Simulation summary

r2SCAN + spin-orbit coupling predicts that niobium indium carbide MAX phase (after r2SCAN structural relaxation) has a ballistic conductance per unit area across the (0001) plane of 0.370 ×10¹⁵ S/m², a ballistic conductance per unit area across the (10-10) plane of 0.547 ×10¹⁵ S/m², a ballistic conductance per unit area across the (11-20) plane of 0.540 ×10¹⁵ S/m² and a ballistic conductance per unit area across the (10-11) plane of 0.544 ×10¹⁵ S/m².
HSE gives NiAs-type PtBi in P63/mmc (r2SCAN structure) a ballistic conductance per unit area across the (0001) plane of 0.680 ×10¹⁵ S/m², a ballistic conductance per unit area across the (10-10) plane of 0.809 ×10¹⁵ S/m², a ballistic conductance per unit area across the (11-20) plane of 0.822 ×10¹⁵ S/m² and a ballistic conductance per unit area across the (10-11) plane of 0.765 ×10¹⁵ S/m².
r2SCAN + spin-orbit coupling predicts that CaPtSb in Pnma (r2SCAN structure, axes b < a < c) has a ballistic conductance per unit area across the (001) plane of 0.296 ×10¹⁵ S/m², a ballistic conductance per unit area across the (100) plane of 0.284 ×10¹⁵ S/m², a ballistic conductance per unit area across the (010) plane of 0.500 ×10¹⁵ S/m², a ballistic conductance per unit area across the (110) plane of 0.443 ×10¹⁵ S/m², a ballistic conductance per unit area across the (101) plane of 0.293 ×10¹⁵ S/m² and a ballistic conductance per unit area across the (011) plane of 0.457 ×10¹⁵ S/m².
HSE gives zirconium monochloride in R-3m, rhombohedral (after r2SCAN structural relaxation) (remark: without dispersion, so weakly bound layers or chains may lie too far apart; the lattice has imaginary phonons at 295 K in one or more functionals) a ballistic conductance per unit area across the (0001) plane of 0.00688 ×10¹⁵ S/m², a ballistic conductance per unit area across the (10-10) plane of 0.0661 ×10¹⁵ S/m², a ballistic conductance per unit area across the (11-20) plane of 0.0662 ×10¹⁵ S/m² and a ballistic conductance per unit area across the (10-11) plane of 0.0657 ×10¹⁵ S/m².
r2SCAN + spin-orbit coupling gives RbAu5 in P6/mmm, hexagonal (after r2SCAN structural relaxation) a ballistic conductance per unit area across the (0001) plane of 0.413 ×10¹⁵ S/m², a ballistic conductance per unit area across the (10-10) plane of 0.330 ×10¹⁵ S/m², a ballistic conductance per unit area across the (11-20) plane of 0.335 ×10¹⁵ S/m² and a ballistic conductance per unit area across the (10-11) plane of 0.411 ×10¹⁵ S/m².
GGA-PBEsol predicts that Pt2ZrIn in Fm-3m (r2SCAN structure) (remark: the lattice has imaginary phonons at 295 K in one or more functionals) has a ballistic conductance per unit area across the (001) plane of 0.684 ×10¹⁵ S/m², a ballistic conductance per unit area across the (110) plane of 0.745 ×10¹⁵ S/m² and a ballistic conductance per unit area across the (111) plane of 0.800 ×10¹⁵ S/m².
r2SCAN + spin-orbit coupling gives NiAs-type scandium monotelluride (after r2SCAN structural relaxation) (remark: without dispersion, so weakly bound layers or chains may lie too far apart) a ballistic conductance per unit area across the (0001) plane of 0.494 ×10¹⁵ S/m², a ballistic conductance per unit area across the (10-10) plane of 0.290 ×10¹⁵ S/m², a ballistic conductance per unit area across the (11-20) plane of 0.306 ×10¹⁵ S/m² and a ballistic conductance per unit area across the (10-11) plane of 0.357 ×10¹⁵ S/m².
r2SCAN + spin-orbit coupling predicts that Rb3Au7 in Cmmm, orthorhombic (r2SCAN-relaxed structure, a < c < b) has a ballistic conductance per unit area across the (001) plane of 0.283 ×10¹⁵ S/m², a ballistic conductance per unit area across the (100) plane of 0.121 ×10¹⁵ S/m², a ballistic conductance per unit area across the (010) plane of 0.156 ×10¹⁵ S/m², a ballistic conductance per unit area across the (110) plane of 0.136 ×10¹⁵ S/m², a ballistic conductance per unit area across the (101) plane of 0.211 ×10¹⁵ S/m² and a ballistic conductance per unit area across the (011) plane of 0.256 ×10¹⁵ S/m².
LAK gives BaNiSn3 in I4mm, tetragonal (after r2SCAN structural relaxation) a ballistic conductance per unit area across the (001) plane of 0.283 ×10¹⁵ S/m², a ballistic conductance per unit area across the (100) plane of 0.398 ×10¹⁵ S/m², a ballistic conductance per unit area across the (110) plane of 0.393 ×10¹⁵ S/m², a ballistic conductance per unit area across the (101) plane of 0.394 ×10¹⁵ S/m² and a ballistic conductance per unit area across the (111) plane of 0.393 ×10¹⁵ S/m².
GGA-PBEsol predicts that YPt2B in P6222, hexagonal (after r2SCAN structural relaxation) has a ballistic conductance per unit area across the (0001) plane of 0.144 ×10¹⁵ S/m², a ballistic conductance per unit area across the (10-10) plane of 0.0970 ×10¹⁵ S/m², a ballistic conductance per unit area across the (11-20) plane of 0.0970 ×10¹⁵ S/m² and a ballistic conductance per unit area across the (10-11) plane of 0.115 ×10¹⁵ S/m².
r²SCAN predicts that BaPtGe3 in I4mm (r2SCAN structure) has a ballistic conductance per unit area across the (001) plane of 0.345 ×10¹⁵ S/m², a ballistic conductance per unit area across the (100) plane of 0.436 ×10¹⁵ S/m², a ballistic conductance per unit area across the (110) plane of 0.431 ×10¹⁵ S/m², a ballistic conductance per unit area across the (101) plane of 0.430 ×10¹⁵ S/m² and a ballistic conductance per unit area across the (111) plane of 0.428 ×10¹⁵ S/m².
r2SCAN + spin-orbit coupling gives Rh2Si in Pnma, orthorhombic (remark: not checked against measurements) a ballistic conductance per unit area across the (111) plane of 0.488 ×10¹⁵ S/m² and a ballistic conductance per area, mean over all planes of 0.504 ×10¹⁵ S/m².
r²SCAN gives NiPdAs in P-62m, hexagonal (after r2SCAN structural relaxation) a ballistic conductance per unit area across the (0001) plane of 0.633 ×10¹⁵ S/m², a ballistic conductance per unit area across the (10-10) plane of 0.567 ×10¹⁵ S/m², a ballistic conductance per unit area across the (11-20) plane of 0.589 ×10¹⁵ S/m² and a ballistic conductance per unit area across the (10-11) plane of 0.603 ×10¹⁵ S/m².
GGA-PBEsol gives MgPd2 in Pnma, orthorhombic (r2SCAN cell and atomic positions, with c > a > b) a ballistic conductance per unit area across the (001) plane of 0.426 ×10¹⁵ S/m², a ballistic conductance per unit area across the (100) plane of 0.460 ×10¹⁵ S/m², a ballistic conductance per unit area across the (010) plane of 0.288 ×10¹⁵ S/m², a ballistic conductance per unit area across the (110) plane of 0.370 ×10¹⁵ S/m², a ballistic conductance per unit area across the (101) plane of 0.464 ×10¹⁵ S/m² and a ballistic conductance per unit area across the (011) plane of 0.326 ×10¹⁵ S/m².
r²SCAN predicts that LaAuSb2 in P4/nmm (r2SCAN structure) (remark: without dispersion, so weakly bound layers or chains may lie too far apart) has a ballistic conductance per unit area across the (001) plane of 0.0797 ×10¹⁵ S/m², a ballistic conductance per unit area across the (100) plane of 0.389 ×10¹⁵ S/m², a ballistic conductance per unit area across the (110) plane of 0.331 ×10¹⁵ S/m², a ballistic conductance per unit area across the (101) plane of 0.361 ×10¹⁵ S/m² and a ballistic conductance per unit area across the (111) plane of 0.318 ×10¹⁵ S/m².
LAK gives Li5Sn2 in R-3m (r2SCAN structure) a ballistic conductance per unit area across the (0001) plane of 0.299 ×10¹⁵ S/m², a ballistic conductance per unit area across the (10-10) plane of 0.317 ×10¹⁵ S/m², a ballistic conductance per unit area across the (11-20) plane of 0.310 ×10¹⁵ S/m² and a ballistic conductance per unit area across the (10-11) plane of 0.319 ×10¹⁵ S/m².